| Crystal | Space group | Case | Functional | Result |
|---|---|---|---|---|
| Al2PtTa(010) surface | No. 26 | 11.3 Å film | r²SCAN | density of electronic states g(E) within roughly 0.2 eV on either side of the Fermi level 0.682 states/eV per atom |
| Ni2GeSi(100) surface | No. 4 | 9.3 Å film | PBE | density of electronic states g(E) within roughly 0.2 eV on either side of the Fermi level 0.409 states/eV per atom |
| Ni2CoFe3 | No. 47 | - | PBE | density of electronic states g(E) within roughly 0.2 eV on either side of the Fermi level 0.883 states/eV per atom; near-E_F spin polarization -58.40 %; highest spin moment of any atom 2.651 Bohr magnetons |
| Cu2NCl(100) surface | No. 5 | 7.1 Å film | PBEsol | density of electronic states g(E) within roughly 0.2 eV on either side of the Fermi level 0.444 states/eV per atom |